Simulation summary

| crystal | space group | case | functional | remark | result |
|---|---|---|---|---|---|
| CuRhSb₂Sr (100) | P4/nmm, no. 129 | 6.8 Å film | DFT (PBEsol) | - | γ_surf 0.87 J m⁻² |
| Ga4Al4NP7 | P1 | Zn substituting for Ga (site 1 of 4), 1 in 8 | DFT (PBEsol) | doubtful: it relaxed to a cell whose proportions differ from the given one's by over 8% | substitutional energy 0.97 eV |